Relaxed structures from a DFT study of a neutral O atom on As's site in clean GaAs(111)A-2×2

They can include metastable forms and reference structures, such as a clean host or a free molecule. Learned potentials proposed many of the starting structures, and made any amorphous part.

A slab (As59Ga57H9O), relaxed in r2SCAN+rVV10 with the first 33 atoms held:
126
Lattice="13.834 0 0 6.917 11.9806 0 0 0 27.5" pbc="T T F"
H 11.528 0 6
H 1.153 1.997 6
H 8.07 1.997 6
H 4.611 3.994 6
H 8.07 5.99 6
H 14.987 5.99 6
H 11.528 7.987 6
H 8.07 9.984 6
H 14.987 9.984 6
As 4.611 0 7.53
As 11.528 0 7.53
As 1.153 1.997 7.53
As 8.07 1.997 7.53
As 4.611 3.994 7.53
As 11.528 3.994 7.53
As 8.07 5.99 7.53
As 14.987 5.99 7.53
As 4.611 7.987 7.53
As 11.528 7.987 7.53
As 8.07 9.984 7.53
As 14.987 9.984 7.53
Ga 0 0 8.345
Ga 6.917 0 8.345
Ga 3.458 1.997 8.345
Ga 10.375 1.997 8.345
Ga 6.917 3.994 8.345
Ga 13.834 3.994 8.345
Ga 3.459 5.99 8.345
Ga 10.376 5.99 8.345
Ga 6.917 7.987 8.345
Ga 13.834 7.987 8.345
Ga 10.376 9.984 8.345
Ga 17.293 9.984 8.345
As 0 0.001 10.774
As 3.433 2.039 10.792
As 10.349 1.951 10.791
As 6.917 3.994 10.771
As 13.88 3.994 10.789
As 17.266 5.948 10.792
As 10.349 6.036 10.791
As 6.971 7.991 10.791
As 13.834 7.988 10.773
As 10.35 9.937 10.796
As 17.268 10.03 10.796
As 13.888 11.978 10.791
Ga 5.756 1.974 11.563
Ga 12.668 2.016 11.569
Ga 9.247 3.993 11.563
Ga 5.756 6.013 11.564
Ga 12.669 5.972 11.569
Ga 16.161 7.99 11.572
Ga 5.755 9.966 11.574
Ga 12.672 10.003 11.574
Ga 9.244 11.977 11.572
Ga 9.223 0.002 11.713
Ga 16.135 3.993 11.695
Ga 9.223 7.984 11.714
As 5.765 1.993 14.015
As 12.677 1.998 14.025
As 9.23 3.993 14.018
As 5.766 5.995 14.017
As 12.677 5.991 14.024
As 16.138 7.993 14.029
As 5.768 9.983 14.03
As 12.686 9.987 14.03
As 9.221 11.975 14.029
As 9.222 0.01 14.133
As 16.125 3.993 14.107
As 9.221 7.976 14.135
Ga 4.617 3.993 14.817
Ga 4.61 0.001 14.859
Ga 8.059 2.028 14.871
Ga 14.974 1.979 14.86
Ga 11.53 3.995 14.866
Ga 8.059 5.957 14.874
Ga 14.974 6.007 14.861
Ga 4.611 7.987 14.859
Ga 11.548 7.99 14.868
Ga 8.066 9.988 14.881
Ga 14.984 9.979 14.881
Ga 18.464 11.979 14.871
As 4.599 3.994 17.243
As 4.612 0.011 17.306
As 8.074 2.026 17.324
As 14.97 1.988 17.301
As 11.534 3.997 17.322
As 8.077 5.958 17.327
As 14.971 5.999 17.301
As 4.613 7.98 17.306
As 11.554 8 17.311
As 8.083 9.966 17.327
As 15.004 10.002 17.327
As 18.468 11.974 17.314
Ga 3.436 2.022 18.131
Ga 6.874 3.991 18.137
Ga 17.272 5.967 18.13
Ga 13.857 8.008 18.141
Ga 6.936 11.959 18.142
Ga 6.932 0.03 18.152
Ga 10.388 1.976 18.162
Ga 13.85 3.993 18.175
Ga 10.392 6.02 18.163
Ga 6.933 7.954 18.153
Ga 10.394 9.981 18.176
Ga 17.314 9.989 18.183
O 6.398 3.989 20.044
Ga 5.677 2.207 20.494
Ga 5.682 5.779 20.495
As 7.196 0.278 20.616
As 3.279 2.321 20.607
Ga 9.668 4.009 20.579
As 3.289 5.668 20.604
As 7.204 7.699 20.614
As 13.916 8.081 20.631
As 6.988 11.888 20.633
Ga 2.56 0.024 20.687
As 10.269 1.712 20.653
Ga 12.644 2.101 20.717
As 14.133 3.991 20.655
Ga 12.66 5.9 20.715
As 10.283 6.303 20.653
Ga 16.402 7.966 20.689
Ga 5.778 9.664 20.717
As 10.344 9.772 20.664
As 17.272 10.192 20.673
Ga 12.682 10.304 20.713

A slab (As59Ga57H9O, net moment 1 μB), relaxed in r2SCAN+rVV10 with the first 33 atoms held:
126
Lattice="13.834 0 0 6.917 11.9806 0 0 0 27.5" pbc="T T F"
H 11.528 0 6
H 1.153 1.997 6
H 8.07 1.997 6
H 4.611 3.994 6
H 8.07 5.99 6
H 14.987 5.99 6
H 11.528 7.987 6
H 8.07 9.984 6
H 14.987 9.984 6
As 4.611 0 7.53
As 11.528 0 7.53
As 1.153 1.997 7.53
As 8.07 1.997 7.53
As 4.611 3.994 7.53
As 11.528 3.994 7.53
As 8.07 5.99 7.53
As 14.987 5.99 7.53
As 4.611 7.987 7.53
As 11.528 7.987 7.53
As 8.07 9.984 7.53
As 14.987 9.984 7.53
Ga 0 0 8.345
Ga 6.917 0 8.345
Ga 3.458 1.997 8.345
Ga 10.375 1.997 8.345
Ga 6.917 3.994 8.345
Ga 13.834 3.994 8.345
Ga 3.459 5.99 8.345
Ga 10.376 5.99 8.345
Ga 6.917 7.987 8.345
Ga 13.834 7.987 8.345
Ga 10.376 9.984 8.345
Ga 17.293 9.984 8.345
As 6.965 0.001 10.792
As 13.833 0.001 10.773
As 3.428 2.041 10.791
As 10.351 1.956 10.792
As 6.916 3.996 10.772
As 13.889 3.997 10.796
As 3.432 5.944 10.791
As 10.353 6.039 10.791
As 6.97 7.987 10.791
As 13.834 7.989 10.773
As 10.345 9.938 10.796
As 17.271 10.021 10.787
Ga 2.325 0 11.575
Ga 5.747 1.981 11.564
Ga 12.673 2.019 11.57
Ga 9.245 4 11.564
Ga 5.752 6.012 11.565
Ga 12.672 5.974 11.575
Ga 16.162 7.984 11.569
Ga 5.756 9.963 11.569
Ga 12.666 10.002 11.57
Ga 2.31 3.994 11.716
Ga 9.22 7.983 11.716
Ga 16.144 11.974 11.687
As 2.302 0.003 14.032
As 5.757 2.001 14.018
As 12.687 2.002 14.025
As 9.223 4.002 14.018
As 5.758 6 14.021
As 12.68 5.995 14.032
As 16.141 7.982 14.025
As 5.768 9.98 14.024
As 12.673 9.982 14.025
As 2.319 3.999 14.137
As 9.211 7.979 14.137
As 16.15 11.963 14.097
Ga 8.07 1.996 14.797
Ga 4.61 0.001 14.856
Ga 11.552 -0.001 14.853
Ga 1.151 1.993 14.879
Ga 4.646 4.006 14.885
Ga 11.528 3.995 14.856
Ga 8.041 5.967 14.885
Ga 14.978 6.004 14.88
Ga 11.533 7.987 14.878
Ga 18.442 7.992 14.871
Ga 8.062 9.998 14.88
Ga 14.976 9.963 14.853
As 8.09 1.962 17.22
As 4.612 0.01 17.303
As 14.991 2.019 17.323
As 4.634 4.029 17.342
As 11.519 3.998 17.303
As 8.029 5.988 17.342
As 14.988 5.999 17.322
As 11.507 7.995 17.323
As 18.436 8.004 17.323
As 8.061 9.987 17.322
As 14.982 9.961 17.292
As 18.467 11.974 17.292
Ga 0.015 0.019 18.132
Ga 3.474 2.033 18.146
Ga 10.374 1.967 18.118
Ga 6.957 3.924 18.099
Ga 10.337 5.995 18.145
Ga 13.81 7.983 18.132
Ga 13.86 11.967 18.118
Ga 13.828 4.015 18.179
Ga 17.286 6.02 18.214
Ga 6.895 8.007 18.214
Ga 10.36 10 18.179
Ga 17.278 10.009 18.165
O 7.193 3.516 20.004
Ga 5.984 2.026 20.478
Ga 9.088 3.818 20.478
As 7.29 0.015 20.594
As 13.865 0.118 20.625
As 10.176 1.681 20.594
As 3.552 2.397 20.608
As 9.982 6.109 20.608
As 13.715 8.019 20.625
As 17.124 10.276 20.638
Ga 2.573 0.171 20.717
Ga 12.523 2.214 20.701
As 14.022 4.073 20.672
Ga 12.4 5.844 20.718
As 17.08 5.797 20.676
Ga 16.242 8.032 20.696
As 7.189 8.072 20.676
As 10.211 9.86 20.671
Ga 19.508 9.916 20.697
Ga 12.571 10.23 20.701
Ga 5.628 6.224 20.951

A slab (As59Ga57H9O, net moment 1 μB), relaxed in r2SCAN+rVV10 with the first 33 atoms held:
126
Lattice="13.834 0 0 6.917 11.9806 0 0 0 27.5" pbc="T T F"
H 11.528 0 6
H 1.153 1.997 6
H 8.07 1.997 6
H 4.611 3.994 6
H 8.07 5.99 6
H 14.987 5.99 6
H 11.528 7.987 6
H 8.07 9.984 6
H 14.987 9.984 6
As 4.611 0 7.53
As 11.528 0 7.53
As 1.153 1.997 7.53
As 8.07 1.997 7.53
As 4.611 3.994 7.53
As 11.528 3.994 7.53
As 8.07 5.99 7.53
As 14.987 5.99 7.53
As 4.611 7.987 7.53
As 11.528 7.987 7.53
As 8.07 9.984 7.53
As 14.987 9.984 7.53
Ga 0 0 8.345
Ga 6.917 0 8.345
Ga 3.458 1.997 8.345
Ga 10.375 1.997 8.345
Ga 6.917 3.994 8.345
Ga 13.834 3.994 8.345
Ga 3.459 5.99 8.345
Ga 10.376 5.99 8.345
Ga 6.917 7.987 8.345
Ga 13.834 7.987 8.345
Ga 10.376 9.984 8.345
Ga 17.293 9.984 8.345
As 6.965 0.001 10.793
As 3.438 2.04 10.796
As 10.348 1.953 10.791
As 6.914 3.995 10.773
As 13.885 3.994 10.791
As 3.432 5.947 10.793
As 10.35 6.032 10.792
As 6.967 7.987 10.793
As 13.836 7.994 10.77
As 10.349 9.938 10.792
As 17.267 10.028 10.793
As 6.919 11.979 10.772
Ga 2.33 -0.001 11.572
Ga 5.758 1.978 11.583
Ga 12.671 2.013 11.562
Ga 9.24 3.992 11.569
Ga 5.752 6.01 11.575
Ga 12.674 5.978 11.559
Ga 16.163 7.987 11.572
Ga 5.753 9.965 11.572
Ga 12.668 10.004 11.574
Ga 9.22 0 11.7
Ga 2.307 3.992 11.703
Ga 9.222 7.984 11.704
As 5.774 1.998 14.044
As 12.68 1.995 14.014
As 9.22 3.993 14.024
As 5.761 5.99 14.031
As 12.689 6.007 14.009
As 16.141 7.988 14.029
As 12.674 9.984 14.031
As 19.596 9.985 14.029
As 9.227 11.979 14.028
As 2.307 3.992 14.118
As 9.22 7.982 14.119
As 16.134 11.979 14.116
Ga 11.539 4.009 14.811
Ga 4.613 0.002 14.871
Ga 11.535 0.002 14.858
Ga 1.144 1.982 14.857
Ga 8.077 2.007 14.892
Ga 4.625 3.992 14.877
Ga 8.059 5.974 14.874
Ga 14.981 6.001 14.865
Ga 4.611 7.987 14.867
Ga 11.537 7.987 14.877
Ga 8.064 9.993 14.863
Ga 14.974 9.97 14.865
As 11.555 4.036 17.244
As 4.611 0.002 17.323
As 8.078 1.993 17.349
As 14.98 1.989 17.299
As 4.618 3.987 17.318
As 8.066 5.976 17.314
As 14.994 5.995 17.31
As 4.612 7.985 17.318
As 11.51 7.972 17.321
As 8.071 9.97 17.305
As 14.973 9.979 17.307
As 18.434 11.971 17.306
Ga 10.417 2.04 18.066
Ga 13.847 3.998 18.147
Ga 13.818 7.983 18.113
Ga 6.91 11.963 18.087
Ga 3.443 2.004 18.171
Ga 6.921 3.989 18.158
Ga 3.46 5.977 18.174
Ga 10.359 5.967 18.195
Ga 6.927 7.972 18.173
Ga 10.371 9.975 18.168
Ga 17.27 9.98 18.166
Ga 13.84 11.971 18.192
O 10.689 2.263 19.961
Ga 12.478 2.134 20.5
As 6.992 3.905 20.63
As 14.026 3.962 20.649
As 13.807 7.991 20.612
As 17.115 10.241 20.649
As 20.631 11.95 20.585
Ga 2.409 0.013 20.711
As 7.163 0.018 20.674
Ga 5.627 1.86 20.712
As 3.262 2.249 20.653
As 17.144 5.745 20.656
Ga 12.552 5.858 20.695
Ga 5.71 6.045 20.714
As 10.191 6.043 20.657
As 7.185 7.954 20.658
Ga 16.295 7.991 20.716
As 10.189 9.74 20.653
Ga 19.447 9.752 20.69
Ga 12.56 10.151 20.723
Ga 9.631 3.627 21.016

A slab (As59Ga57H9O), relaxed in r2SCAN+rVV10 with the first 33 atoms held:
126
Lattice="13.834 0 0 6.917 11.9806 0 0 0 27.5" pbc="T T F"
H 11.528 0 6
H 1.153 1.997 6
H 8.07 1.997 6
H 4.611 3.994 6
H 8.07 5.99 6
H 14.987 5.99 6
H 11.528 7.987 6
H 8.07 9.984 6
H 14.987 9.984 6
As 4.611 0 7.53
As 11.528 0 7.53
As 1.153 1.997 7.53
As 8.07 1.997 7.53
As 4.611 3.994 7.53
As 11.528 3.994 7.53
As 8.07 5.99 7.53
As 14.987 5.99 7.53
As 4.611 7.987 7.53
As 11.528 7.987 7.53
As 8.07 9.984 7.53
As 14.987 9.984 7.53
Ga 0 0 8.345
Ga 6.917 0 8.345
Ga 3.458 1.997 8.345
Ga 10.375 1.997 8.345
Ga 6.917 3.994 8.345
Ga 13.834 3.994 8.345
Ga 3.459 5.99 8.345
Ga 10.376 5.99 8.345
Ga 6.917 7.987 8.345
Ga 13.834 7.987 8.345
Ga 10.376 9.984 8.345
Ga 17.293 9.984 8.345
As 0.002 0.001 10.768
As 6.969 0 10.793
As 3.457 2.04 10.804
As 10.35 1.952 10.793
As 6.917 3.994 10.774
As 13.886 3.992 10.785
As 17.267 5.948 10.786
As 10.339 6.013 10.804
As 6.967 7.989 10.786
As 13.833 7.986 10.768
As 10.351 9.938 10.785
As 17.256 10.047 10.805
Ga 2.331 0.001 11.559
Ga 5.786 1.977 11.602
Ga 12.672 2.015 11.563
Ga 9.228 3.964 11.603
Ga 5.752 6.011 11.562
Ga 12.667 5.969 11.559
Ga 16.163 7.991 11.559
Ga 12.67 10.001 11.563
Ga 19.584 9.966 11.559
Ga 9.206 0.029 11.737
Ga 2.307 3.99 11.69
Ga 9.225 7.984 11.69
As 12.674 1.997 14.012
As 5.768 5.985 14.009
As 12.684 5.992 14.01
As 16.144 7.981 14.009
As 5.767 9.977 14.01
As 12.685 9.99 14.012
As 9.219 11.979 14.01
As 5.811 1.996 14.08
As 9.199 3.951 14.082
As 16.133 3.992 14.1
As 9.228 7.992 14.1
As 9.2 0.039 14.175
Ga 4.605 0.007 14.836
Ga 14.974 1.981 14.843
Ga 4.617 3.985 14.833
Ga 11.525 4.002 14.836
Ga 8.075 5.981 14.833
Ga 4.616 7.979 14.841
Ga 11.549 7.991 14.842
Ga 14.991 9.965 14.839
Ga 18.459 11.968 14.839
Ga 14.98 6.001 14.856
Ga 8.064 9.995 14.856
Ga 8.061 2.007 15.137
O 8.044 2.018 17.204
As 4.674 0.043 17.271
As 11.464 0.026 17.268
As 14.974 1.992 17.281
As 4.68 3.944 17.258
As 11.464 3.963 17.272
As 8.08 5.905 17.258
As 14.992 5.994 17.295
As 4.624 7.969 17.287
As 11.541 7.997 17.281
As 8.069 9.981 17.295
As 14.998 10.059 17.267
Ga 7.061 3.742 17.921
Ga 7.059 0.234 17.996
Ga 10.119 1.989 18.006
Ga 13.787 0.012 18.092
Ga 3.45 2.004 18.123
Ga 13.803 3.98 18.137
Ga 3.495 5.94 18.131
Ga 10.374 6.002 18.124
Ga 6.945 7.931 18.131
Ga 13.849 8.039 18.091
Ga 10.408 10.006 18.136
Ga 17.295 9.98 18.129
As 6.948 3.943 20.425
As 7.263 0.064 20.488
As 10.155 1.729 20.497
Ga 5.676 1.834 20.626
Ga 12.536 2.119 20.575
As 3.319 2.242 20.614
Ga 9.41 3.988 20.627
As 14.079 3.959 20.616
As 3.341 5.712 20.61
Ga 5.706 6.095 20.587
As 10.235 6.235 20.614
As 7.219 7.952 20.61
As 13.855 7.995 20.585
As 10.289 9.756 20.615
Ga 12.654 10.175 20.571
As 17.167 10.204 20.618
As 20.737 11.967 20.586
Ga 2.483 -0.001 20.661
Ga 12.596 5.839 20.661
Ga 16.343 7.958 20.663
Ga 5.69 9.794 20.664

A slab (As59Ga57H9O, net moment 1 μB), relaxed in r2SCAN+rVV10 with the first 33 atoms held:
126
Lattice="13.834 0 0 6.917 11.9806 0 0 0 27.5" pbc="T T F"
H 11.528 0 6
H 1.153 1.997 6
H 8.07 1.997 6
H 4.611 3.994 6
H 8.07 5.99 6
H 14.987 5.99 6
H 11.528 7.987 6
H 8.07 9.984 6
H 14.987 9.984 6
As 4.611 0 7.53
As 11.528 0 7.53
As 1.153 1.997 7.53
As 8.07 1.997 7.53
As 4.611 3.994 7.53
As 11.528 3.994 7.53
As 8.07 5.99 7.53
As 14.987 5.99 7.53
As 4.611 7.987 7.53
As 11.528 7.987 7.53
As 8.07 9.984 7.53
As 14.987 9.984 7.53
Ga 0 0 8.345
Ga 6.917 0 8.345
Ga 3.458 1.997 8.345
Ga 10.375 1.997 8.345
Ga 6.917 3.994 8.345
Ga 13.834 3.994 8.345
Ga 3.459 5.99 8.345
Ga 10.376 5.99 8.345
Ga 6.917 7.987 8.345
Ga 13.834 7.987 8.345
Ga 10.376 9.984 8.345
Ga 17.293 9.984 8.345
As 6.964 0.005 10.793
As 13.834 0.005 10.767
As 3.465 2.042 10.81
As 10.347 1.958 10.793
As 6.915 3.997 10.777
As 13.89 3.995 10.787
As 3.434 5.944 10.784
As 10.333 6.007 10.81
As 6.969 7.985 10.784
As 13.83 7.989 10.767
As 10.346 9.936 10.787
As 17.265 10.032 10.793
Ga 2.331 0.006 11.554
Ga 5.793 1.986 11.628
Ga 12.67 2.021 11.56
Ga 9.217 3.963 11.628
Ga 5.751 6.013 11.567
Ga 12.664 5.971 11.554
Ga 16.161 7.983 11.554
Ga 5.757 9.963 11.554
Ga 12.666 10.006 11.56
Ga 9.216 0.012 11.695
Ga 2.312 3.991 11.698
Ga 9.222 7.98 11.698
As 2.297 0.011 14.002
As 12.668 2.01 14.007
As 5.761 5.997 14.017
As 12.676 6.003 14.002
As 16.144 7.97 14.003
As 5.777 9.972 14.003
As 12.677 10.002 14.007
As 5.834 2.005 14.117
As 9.18 3.938 14.117
As 2.313 3.997 14.112
As 9.216 7.982 14.112
As 16.148 11.966 14.11
Ga 4.596 0.024 14.829
Ga 14.967 1.995 14.837
Ga 11.515 4.019 14.829
Ga 11.54 8.004 14.837
Ga 14.988 9.951 14.817
Ga 18.473 11.963 14.817
Ga 4.633 4.004 14.873
Ga 8.05 5.977 14.874
Ga 14.969 6.001 14.85
Ga 18.444 7.99 14.852
Ga 8.07 10.005 14.85
Ga 8.121 1.908 15.124
O 8.308 1.583 17.057
As 11.484 0.026 17.241
As 14.987 10.035 17.241
As 4.699 0.11 17.257
As 14.961 2.048 17.273
As 11.389 3.973 17.257
As 4.589 4.054 17.308
As 8.029 6.04 17.308
As 14.906 6.026 17.288
As 11.497 8.036 17.273
As 18.437 8.001 17.3
As 8.08 10.071 17.288
Ga 7.123 0.232 17.922
Ga 10.071 1.935 17.922
Ga 13.789 0.07 18.079
Ga 3.436 2.056 18.128
Ga 13.739 4.007 18.13
Ga 10.335 6.04 18.128
Ga 13.795 8.061 18.079
Ga 17.278 10.008 18.109
Ga 10.411 10.073 18.13
Ga 6.878 4.061 18.171
Ga 17.227 6.02 18.166
Ga 6.924 8.059 18.166
As 7.237 0.148 20.421
As 10.087 1.794 20.421
Ga 12.474 2.193 20.544
Ga 12.615 10.262 20.544
As 13.78 0.069 20.575
Ga 5.654 1.928 20.604
As 3.289 2.307 20.613
As 14.032 4.021 20.611
Ga 9.337 4.054 20.604
As 17.104 5.805 20.644
As 10.192 6.292 20.613
As 7.172 8.058 20.644
As 13.801 8.069 20.575
As 10.253 9.827 20.611
As 17.116 10.29 20.592
Ga 2.444 0.07 20.659
As 6.862 4.089 20.678
Ga 12.551 5.906 20.659
Ga 5.631 6.22 20.696
Ga 16.284 8.049 20.669
Ga 19.472 9.89 20.669

A slab (As59Ga57H9O), relaxed in r2SCAN+rVV10 with the first 33 atoms held:
126
Lattice="13.834 0 0 6.917 11.9806 0 0 0 27.5" pbc="T T F"
H 11.528 0 6
H 1.153 1.997 6
H 8.07 1.997 6
H 4.611 3.994 6
H 8.07 5.99 6
H 14.987 5.99 6
H 11.528 7.987 6
H 8.07 9.984 6
H 14.987 9.984 6
As 4.611 0 7.53
As 11.528 0 7.53
As 1.153 1.997 7.53
As 8.07 1.997 7.53
As 4.611 3.994 7.53
As 11.528 3.994 7.53
As 8.07 5.99 7.53
As 14.987 5.99 7.53
As 4.611 7.987 7.53
As 11.528 7.987 7.53
As 8.07 9.984 7.53
As 14.987 9.984 7.53
Ga 0 0 8.345
Ga 6.917 0 8.345
Ga 3.458 1.997 8.345
Ga 10.375 1.997 8.345
Ga 6.917 3.994 8.345
Ga 13.834 3.994 8.345
Ga 3.459 5.99 8.345
Ga 10.376 5.99 8.345
Ga 6.917 7.987 8.345
Ga 13.834 7.987 8.345
Ga 10.376 9.984 8.345
Ga 17.293 9.984 8.345
As 6.967 0.001 10.787
As 13.825 0.015 10.784
As 3.433 2.041 10.787
As 10.35 1.955 10.793
As 6.934 3.995 10.785
As 13.883 3.994 10.793
As 17.266 5.948 10.787
As 10.35 6.034 10.794
As 6.967 7.987 10.787
As 13.824 7.973 10.785
As 10.35 9.941 10.787
As 17.267 10.028 10.787
Ga 2.326 -0.001 11.56
Ga 5.753 1.981 11.562
Ga 12.656 2.04 11.599
Ga 9.272 3.994 11.601
Ga 12.656 5.947 11.6
Ga 5.752 6.008 11.561
Ga 16.159 7.989 11.561
Ga 5.755 9.966 11.56
Ga 12.672 10.003 11.561
Ga 9.221 -0.001 11.694
Ga 2.307 3.994 11.694
Ga 9.221 7.989 11.694
As 5.753 1.996 14.015
As 5.754 5.992 14.014
As 16.146 7.996 14.014
As 5.767 9.976 14.012
As 12.684 9.993 14.014
As 9.228 11.974 14.012
As 9.225 0.01 14.104
As 12.658 2.036 14.076
As 9.266 3.996 14.078
As 16.13 3.996 14.104
As 12.658 5.955 14.078
As 9.225 7.982 14.104
Ga 1.145 1.972 14.835
Ga 8.05 2.019 14.839
Ga 4.614 3.994 14.848
Ga 8.051 5.973 14.838
Ga 14.978 6.018 14.839
Ga 11.552 7.995 14.838
Ga 8.067 9.989 14.846
Ga 14.985 9.982 14.847
Ga 18.47 11.975 14.835
Ga 4.61 0 14.866
Ga 4.612 7.988 14.866
Ga 11.528 3.995 15.112
O 11.53 3.995 17.191
As 11.536 0.077 17.263
As 8.131 2.042 17.266
As 14.916 2.028 17.262
As 4.596 3.995 17.289
As 8.13 5.949 17.266
As 14.917 5.96 17.266
As 11.533 7.914 17.265
As 4.616 7.992 17.319
As 8.076 9.972 17.288
As 14.993 9.997 17.289
As 11.521 11.979 17.319
Ga 10.522 2.244 17.959
Ga 13.547 3.99 17.958
Ga 10.516 5.747 17.959
Ga 6.962 0.036 18.148
Ga 6.912 3.996 18.069
Ga 17.239 5.969 18.149
Ga 13.834 7.992 18.069
Ga 6.918 11.978 18.069
Ga 3.398 2.028 18.151
Ga 6.966 7.955 18.151
Ga 10.378 9.925 18.151
Ga 17.295 10.052 18.151
As 10.247 1.785 20.421
As 14.078 3.998 20.419
As 10.25 6.205 20.426
As 7.207 0.017 20.639
Ga 12.596 2.142 20.621
As 3.298 2.243 20.642
As 6.902 3.999 20.573
Ga 9.381 3.995 20.624
As 17.131 5.748 20.641
Ga 12.598 5.854 20.624
As 7.207 7.979 20.643
As 13.835 8.002 20.573
As 10.236 9.726 20.643
As 17.156 10.248 20.644
As 6.919 11.976 20.572
Ga 5.662 1.846 20.678
Ga 5.661 6.15 20.678
Ga 16.32 8 20.679
Ga 5.678 9.824 20.679
Ga 12.593 10.152 20.678
Ga 9.404 11.972 20.679

A slab (As59Ga57H9O, net moment 1 μB), relaxed in r2SCAN+rVV10 with the first 33 atoms held:
126
Lattice="13.834 0 0 6.917 11.9806 0 0 0 27.5" pbc="T T F"
H 11.528 0 6
H 1.153 1.997 6
H 8.07 1.997 6
H 4.611 3.994 6
H 8.07 5.99 6
H 14.987 5.99 6
H 11.528 7.987 6
H 8.07 9.984 6
H 14.987 9.984 6
As 4.611 0 7.53
As 11.528 0 7.53
As 1.153 1.997 7.53
As 8.07 1.997 7.53
As 4.611 3.994 7.53
As 11.528 3.994 7.53
As 8.07 5.99 7.53
As 14.987 5.99 7.53
As 4.611 7.987 7.53
As 11.528 7.987 7.53
As 8.07 9.984 7.53
As 14.987 9.984 7.53
Ga 0 0 8.345
Ga 6.917 0 8.345
Ga 3.458 1.997 8.345
Ga 10.375 1.997 8.345
Ga 6.917 3.994 8.345
Ga 13.834 3.994 8.345
Ga 3.459 5.99 8.345
Ga 10.376 5.99 8.345
Ga 6.917 7.987 8.345
Ga 13.834 7.987 8.345
Ga 10.376 9.984 8.345
Ga 17.293 9.984 8.345
As 13.833 0.002 10.772
As 3.431 2.046 10.784
As 10.346 1.959 10.792
As 6.941 3.996 10.789
As 13.881 4 10.792
As 3.439 5.951 10.789
As 10.349 6.037 10.796
As 6.969 7.984 10.785
As 13.82 7.968 10.789
As 10.352 9.937 10.785
As 17.264 10.032 10.784
As 13.878 11.978 10.789
Ga 5.752 1.984 11.555
Ga 12.666 2.023 11.555
Ga 9.278 4.001 11.621
Ga 12.647 5.946 11.621
Ga 5.759 6.008 11.574
Ga 16.157 7.991 11.555
Ga 5.753 9.959 11.553
Ga 12.668 9.997 11.574
Ga 9.25 11.978 11.553
Ga 9.217 0.003 11.692
Ga 16.14 4 11.692
Ga 9.221 7.991 11.7
As 5.745 2.007 14.004
As 12.694 1.975 14.005
As 5.774 5.995 14.031
As 16.14 8.009 14.004
As 5.766 9.964 14.003
As 12.672 9.978 14.031
As 9.24 11.969 14.003
As 9.216 0.02 14.099
As 9.284 4.003 14.11
As 16.126 4.009 14.099
As 12.642 5.942 14.11
As 9.218 7.995 14.111
Ga 1.162 1.967 14.814
Ga 8.037 2.033 14.828
Ga 4.609 4.008 14.845
Ga 14.972 6.037 14.828
Ga 14.976 9.993 14.845
Ga 18.467 11.958 14.814
Ga 4.616 0.008 14.862
Ga 8.074 5.992 14.886
Ga 11.525 7.984 14.887
Ga 18.436 7.987 14.862
Ga 8.059 10.003 14.854
Ga 11.589 3.888 15.06
O 11.782 3.554 16.981
As 11.521 0.06 17.237
As 14.938 2.032 17.237
As 8.143 2.111 17.247
As 14.852 5.984 17.246
As 4.616 0.093 17.312
As 4.583 4.052 17.283
As 8.056 6.058 17.324
As 11.477 8.031 17.325
As 18.362 8.029 17.312
As 8.054 10.011 17.295
As 14.95 10.037 17.283
Ga 10.569 2.251 17.867
Ga 13.518 3.953 17.867
Ga 13.816 0.032 18.052
Ga 6.97 0.103 18.148
Ga 3.401 2.088 18.142
Ga 6.898 4.054 18.08
Ga 17.177 5.996 18.149
Ga 13.791 8.033 18.08
Ga 17.242 10.08 18.142
Ga 6.864 8.034 18.164
Ga 10.362 10.052 18.164
Ga 10.333 6.06 18.285
As 10.221 1.922 20.321
As 13.977 4.091 20.32
As 7.176 0.09 20.637
As 13.798 0.064 20.558
Ga 12.563 2.202 20.595
As 3.267 2.33 20.628
As 6.881 4.068 20.577
Ga 9.376 4.142 20.628
As 17.086 5.812 20.638
Ga 12.478 5.934 20.628
As 7.142 8.056 20.649
As 13.789 8.057 20.578
As 10.204 9.824 20.65
As 17.1 10.317 20.628
Ga 2.45 0.083 20.684
Ga 5.632 1.921 20.675
Ga 5.618 6.206 20.677
Ga 16.273 8.065 20.675
Ga 19.455 9.901 20.684
Ga 12.568 10.219 20.677
As 10.136 6.407 20.789
